crystal; functional; shortest interatomic distance across the interface [angstrom]; dipole potential step across the interface [eV]
Cmcm BaPdS2(110) covered by Fm-3m Fe3Al(110); r2SCAN+rVV10; 2.22; 1.83
C2/m NbSb2(20-1) on F-43m GaSb(110); r2SCAN+rVV10; 2.67; 0.37